Simulation summary

r²SCAN on PBEsol geometries gives a random distribution of Sn on the Al sublattice of Al2 Cu1 (I4/mcm, tetragonal) (37% of Al sites, equivalent to 24.8 per 100 total lattice sites) an approximate Cu share of the projected DOS at the Fermi level of 38 %, an approximate Al share of the projected DOS at the Fermi level of 20 % and an approximate Sn share of the projected DOS at the Fermi level of 42 %.
r²SCAN on PBEsol geometries predicts that randomly placed Zr atoms on Mo sites in Mo (Im-3m) (3.0 per 100 lattice sites) has an approximate Mo share of the projected DOS at the Fermi level of 98 % and an approximate Zr share of the projected DOS at the Fermi level of 2 %.